Simulation summary

Within DD-PBE0 on HSE06 geometries, a Cl_{O} center in C-type Y2O3 (charge -1, spin 1, about C1 symmetry, nucleus: Y with 6 O at 2.23 to 2.38 Å, 3.47 Å from the atom with the most spin) (remark: hardly checked against measurements for such a metal; the orbital term is left out, and may be large; the isotropic part lacks core polarization) is found to have an isotropic part of the ⁸⁹Y hyperfine tensor of -8.68 MHz and an axial component b of the ⁸⁹Y hyperfine tensor (where A∥ = a + 2b) of -1.27 MHz.